Calculated properties

- RbNaTe3 (Cmc21): r2SCAN+rVV10 shear modulus 7 GPa, Young's modulus of elasticity 18 GPa
- FeNiOF3 (#31): r2SCAN+U largest atomic magnetic moment 3.87 μB, magnetization 0.00 T, min(E_non-FM) − EFM -123 meV per magnetic atom